Calculated properties

According to HSE, Ti_In in CuInTe2 (copper indium ditelluride) (space group I-42d) (1 in 10) has a lattice constant a of 6.232 Å, a lattice constant c of 12.54 Å, a mean distance from the doped site to its 4 nearest neighbours of 2.715 Å and a change in volume per atom of -0.472 %.